Calculated properties

an O vacancy near the interface of HfO2 on Ga-terminated GaAs(001), 3.5 Å into the amorphous HfO2 from interface 2, the lower cation-terminated (001) face of GaAs against HfO2, at a site bonded to 2 Hf by HSE (remark: one site in one model; one charge is only metastable; this method missed its lab check) → transition level above valence band of GaAs (+1/0) 2.03 eV, transition level below conduction band of GaAs (+1/0) -0.78 eV, transition level above valence band of amorphous HfO2 (+1/0) 4.20 eV, transition level below conduction band of amorphous HfO2 (+1/0) 1.35 eV
regular As-As bond + O, near the Al2O3/GaAs(001) interface, As-terminated, at a depth of 1.0 Å in GaAs, measured from interface 1 between its upper As-terminated (001) face and Al2O3 by TASK (remark: one site in one model; a metastable level in HSE06; the passivant doesn't stay bonded at the defect; the defect moves or rebonds away from this site; includes a wider rearrangement of the stack; the same calculation in HSE06 missed its lab check) → transition level above valence band of GaAs (+2/+1) 0.58 eV, transition level above valence band of GaAs (0/-1) 1.10 eV, transition level above valence band of GaAs (-1/-2) 0.15 eV